r2SCAN gives the (100) surface of AuSb2 (Pa-3) a workfunction of 4.56 eV. r2SCAN gives the (100) surface of rock-salt LaS (Fm-3m) a workfunction of 2.07 eV. In the lab, LaS (phase not stated) shows a work function of 3.73 eV (1500 K, thermionic emission). r2SCAN predicts that a (201)-oriented Ta7Mo5 surface (Cmmm) has a workfunction of 4.71 eV. r2SCAN predicts that a (111)-oriented Pd4InGe surface (Pnma) has a workfunction of 4.53 eV. r2SCAN predicts that a (131)-oriented C49 zirconium disilicide surface has a workfunction of 4.26 eV. Measurements on ZrSi2 (Cmcm) find a work function of 3.95 eV. r2SCAN gives a (10-13)-oriented La3As2Te surface (P-3m1) a workfunction of 3.12 eV. r2SCAN predicts that a (100)-oriented MnFe6Ga3 surface (P21/m) has a workfunction of 4.47 eV. r2SCAN gives the (11-2) surface of TiNb5 (C2/m) a workfunction of 4.56 eV. r2SCAN predicts that a (11-21)-oriented Fe3InSi2 surface (P6/mmm) has a workfunction of 4.18 eV. r2SCAN gives the (10-10) surface of Zr2SnC MAX phase (P63/mmc) a workfunction of 3.74 eV. r2SCAN predicts that a (010)-oriented Ta3S2 surface (Aem2) has a workfunction of 4.91 eV. r2SCAN gives a (100)-oriented Ta5GaSn2 surface (I4/mcm) a workfunction of 3.79 eV. r2SCAN predicts that a (112)-oriented GdMgSn surface (I4/mmm) has a workfunction of 4.06 eV. PBEsol predicts that a (112)-oriented Y2Ni4AlSi3 surface (P-4m2) (ISPIN = 1) has a workfunction of 4.15 eV. r2SCAN predicts that a (331)-oriented Ru2MnAl surface (Fm-3m) has a workfunction of 4.47 eV. r2SCAN+rVV10 predicts that a (011)-oriented CuS2Br6 surface (P-1) has a workfunction of 5.43 eV.